- Ba2SnGe (Amm2, #38), (010)-oriented surface, 7.7-Å-thick slab: DFT (LDA) vacuum work function 2.2 eV
- Ca2AlF8, (100) film, roughly 13 angstroms thick, using the ordered phase's crystallographic axes, outermost calcium atoms replaced by barium: DFT-r2SCAN vacuum work function 6.3 eV
- ScNiAlO4 (Imma, #74), neutral vacancy on the Sc sublattice (V_Sc), periodic cell with 28 atoms: DD-PBE0 (remark: not the ground state) calculated max. energy gap near E_F 1.164 eV, calculated occupied-unoccupied gap 0.000 eV, net spin magnetization integrated over the cell 5 μ_B, largest local magnetic moment (spin contribution) 1.266 μ_B
- MgScGa (P63/mmc, #194), (10-10)-oriented surface, 12.3-Å-thick slab: r2SCAN+SOC (remark: doubtful) DOS within ~0.2 eV of E_F 0.784 states/eV per atom
- Ba2CaMgCd2P2As2 (Cm, #8): DFT (LDA) (remark: doubtful: it includes the strain energy of another functional's geometry) excess enthalpy over a mechanical mixture of Cmc21 BaCaCdPAs and Cmc21 BaMgCdPAs -3.418 meV per atom
- In2Ga6AsP3Sb4 (Fmm2): PET-OMat-S (machine-learned potential) E_form -0.2 eV atom⁻¹
- Ga2TeS, neutral Ga-on-S antisite (Ga_S) in a sheet, 48-atom simulation cell, with respect to the elemental phases: PET-MAD-S 1.6 (machine-learned potential) formation energy 2.4 eV
- Ti5C4N (R-3m, #166), Cl-on-C substitution (Cl_C) (site 2 of 2), substitution level 1/16: TM (remark: doubtful: it includes the strain energy of another functional's geometry) substitution energy 1.1 eV
- Ca4Ag2Ga (R-3m, #166), (0001)-oriented surface, 8.3-Å-thick slab: DFT (LDA) (remark: doubtful: it includes the strain energy of another functional's geometry) surface formation energy 0.7 J/m²
- Pt2Cu (P3m1, #156), Ag-on-Pt substitution (Ag_Pt) (site 1 of 4), substitution level 1/24: SOGGA11 (remark: doubtful: it includes the strain energy of another functional's geometry) substitution energy 0.6 eV
- In3Bi3Se7S (R3m): DFT-r2SCAN E_form -0.5 eV atom⁻¹
- CdZnS2 (I-42d), (110) surface, 7.9 Å film: DFT-PBEsol conduction band minimum below the vacuum level 4.1 eV